Calculated properties

cubic copper (Cu) (#225), Ir_Cu + O_i defect complex, separated by 3.16 Å, 3 host atoms adjacent to both, 6 Cu around O, 108-site supercell by DFT (r2SCAN) => shortest O-Cu distance 1.96 Å
bare, unpassivated (-111) surface of the monoclinic polymorph of ZrO2, surface Zr atom (bonded to 6 O, and to O of the adsorbate; 1.4 Å below the adsorbate-free surface's top heavy atom) beside adsorbed atomic O, at a coverage of 0.75/nm² by PBEsol ΔSCF on r2SCAN+rVV10 geometries (remark: its lab check passed, but had no case like this; its calibration, in a metal, may not carry over; less sure for a transition metal in a compound) => core-level Zr 3d5/2 binding energy (from the vacuum level of the adsorbate-free surface, calibrated to one measured line) 186.63 eV